Calculated properties

- amorphous gallium zinc oxide with an atomic Ga:Zn ratio of 1:1, Zn atom (bonded to 4 O; 2.90 Å from the defect) at interstitial H (charge -1; as H on metal; nearest metals Zn at 1.7 Å, Ga at 1.8 Å, Zn at 2.6 Å, Ga at 2.7 Å and Zn at 2.7 Å): r2SCAN (remark: such values missed their lab check; a learned potential made the glass; usually not the lowest form at this charge) QCC C_Q for Zn-67 26.3 MHz, EFG asymmetry parameter η 0.64